We ran DFT-HSE06 on Ti on Hf's site next to interstitial H in HfZrO4 (space group Pc) (polar orthorhombic phase, Hf and Zr in alternate (001) planes, charge -2, spin 1/2, about C1 symmetry, nucleus: H with 1 Zr at 1.96 Å, 1 Hf at 1.98 Å and 2 O at 2.13 to 2.15 Å, part of the defect, 2.59 Å from the atom with the most spin) and found that its isotropic hyperfine constant a of the ¹H nucleus is -1.63 MHz, its ¹H anisotropic hyperfine constant b (A∥ = a + 2b) is 4.91 MHz and its atomic spin population (Voronoi partitioning) is 0.007 electrons. We ran RPBE on r2SCAN geometries on diffusion of interstitial Be in MoSi₂ (space group I4/mmm, #139) (remark: not checked against measurements) and found that its migration barrier within the (001) plane is 2.81 eV and its 3D migration barrier is 2.85 eV. When the recoil ejection of GeH from the surface of H-terminated Si₀.₅Ge₀.₅(100)-(2×1) (one H per dimer atom) (T = 0 K, supercell area 1.22 nm², one trajectory following a 9.832 eV outward normal recoil of the whole GeH species, with its Ge atom 1.49 Å deeper than the topmost atom and 3 Ge–Si bonds to the surface) is calculated with r2SCAN molecular dynamics, the net spin moment inside the atomic spheres of the GeH at 10.2 fs is 0.00 μ_B, the net spin moment inside the atomic spheres of the GeH at 21.53 fs is 0.00 μ_B, the net spin moment inside the atomic spheres of the GeH at 34.14 fs is 0.00 μ_B, the net spin moment inside the atomic spheres of the GeH at 49.46 fs is 0.06 μ_B, the net spin moment inside the atomic spheres of the GeH at 67.21 fs is 0.00 μ_B and the net spin moment inside the atomic spheres of the GeH at 87.93 fs is 0.00 μ_B. When phosphorus substituting for aluminum at the coincidence interface of Al₃Sc(111) with N-terminated wurtzite-type AlN(000-1) (most compressed Al site, solute density 1/1.16 nm⁻², coincidence cell 4:13, twist 13.9°, ε(AlN) = 3.2%, 3.2%) is calculated with DFT-r2SCAN (remark: not checked against measurements; an idealized interface, with no sites tried inside the AlN), the segregation energy from substitutional solution in the Al₃Sc bulk (negative when the solute is bound) is -0.47 eV. We ran DFT-PBEsol on the band of the C-H stretch of CH3 bonded to N (the higher in wavenumber of 2 such; 2 modes per cell) at the reacting site before the step NMe2* → NMe* + CH3* (earlier: NMe2 is adsorbed alone) on adsorbate-free Mo(110) (cell area 1.1 nm²) (remark: such values missed their lab check in r2SCAN+rVV10) and found that its mean harmonic wavenumber weighted by IR intensity is 2909 cm-1. We ran BEEF-vdW on rev-vdW-DF2 geometries on an ordered monolayer of the sulfonic acid C6H6O3S (R-SO3H → RSO3* + ½ H2, R = phenyl) on clean RuAl(110) surface (3.19 molecules/nm², 2 per cell) (remark: not checked against measurements; r2SCAN+rVV10's magnetism here may be an artefact; a ring has leant over, and binds through its carbons) and found that its SAM formation energy per molecule vs the unfunctionalized surface and gas-phase precursor (negative if exothermic) is -1.19 eV. When the etch step (*NH)SiF3 + HF(g) → *NH2 + SiF4(g) (HF breaking the last Si-N back bond) on hydroxylated (101) face of α-cristobalite (SiO₂) bearing 4.9 Q³ silanols per nm² (1.63 nm² surface cell) is calculated with HSE06-D3(BJ)//r2SCAN+rVV10 (remark: not checked against measurements; the reference surface relaxed to a lower form), the binding energy of the reactant to the surface (negative if bound) is -0.56 eV, the E(separated products) − E(separated reactants) is -0.30 eV, the ΔE on going from isolated reactants to isolated products at the preferred site among those tested is -0.44 eV, the ΔE (separated reactants → adsorbed products) is -0.63 eV and the desorption energy E_des of the volatile product is 0.33 eV. When an isolated Ni atom adsorbed on the basal plane of single-layer 1T-SnS₂ is calculated with r2SCAN+rVV10 (remark: this method missed its lab check on metal adatoms), the E_ad, free-atom reference (negative for exothermic adsorption) is -4.370 eV.